Calculated properties

| crystal | symmetry | method | volume [Å³ per atom] |
|---|---|---|---|
| Ga4P2SbAs | I-4 | LDA | 22.3 |
| D03 CoFe3 | Fm-3m | PBE | 11.5 |
| GeAlAsSe | P4/mmm | PET-OMAD-S (machine-learned potential) | 19.4 |
| B2 AlPt | Pm-3m | PBEsol | 14.3 |